First-principles data

Crystal	Case	Functional	Remark	Hydrogen binding energy relative to the interstitial 5.7 Å inside GaN, with the Fermi level at the valence band maximum of GaN (positive if bound) [eV]
(V_N + H) near the interface of GaN(1-100) with overlying SiO<sub>2</sub>	distance from interface 1 into the GaN: 0.5 Å	HSE06	one site in one model; the defect moves or rebonds away from this site; includes a wider rearrangement of the stack; the passivant doesn't stay bonded at the defect; its depth differs with its charge; not checked against measurements	0.02